First-principles data

r2SCAN run on Al2 Ga1 La4 O12 Sc1 (space group R3̄) finished: computed band gap = 4.84 eV
HSE06+D3 run on Cu2 Te4 Ti1 Zn1 (space group P4̄2m) finished: computed band gap = 1.20 eV
HSE06 run on B1 N1 (space group F4̄3m), treated as non-magnetic finished: computed band gap = 5.81 eV; vs measured: B1 N1 (cubic, F-43m): band gap 6.0 eV
HSE06 with spin-orbit coupling run on β-SnSe (space group Cmcm) finished: computed band gap = 0.52 eV; vs measured: SnSe (B29, Pnma): band gap 0.88 eV
HSE06 run on MoTeSe (space group P-3m1) finished: computed band gap = 0.93 eV
TASK run on B1 Ba1 S3 (space group P1) finished: computed band gap = 2.54 eV
HSE06 run on Ga3 In1 N4 O1 Zn1 (space group R3m) finished: computed band gap = 1.70 eV
HSE06 run on Pt3SeS2 (space group C2/c) finished: computed band gap = 1.55 eV
HSE06 run on SrLaNb2O3N3 (space group Pmc21) finished: computed band gap = 2.71 eV
HSE06 run on Y2TeS2 (space group Immm) finished: computed band gap = 2.62 eV
HSEsol run on MgBe2S3 (space group Cmc21) finished: computed band gap = 4.88 eV
r2SCAN run on Br4 Mg1 Zn1 (space group Cmcm) finished: computed band gap = 3.49 eV